First-principles data

r²SCAN predicts that W₃Ru [Immm] has a ρ of 17.56 g/cm^3, an average distance from each atom to its closest neighbor of 2.669 Å, a lattice constant a of 3.128 Å, a lattice parameter b of 4.464 Å, a lattice constant c of 8.838 Å and a mean bond length between the Ru site and its 14 nearest neighbours of 2.899 Å.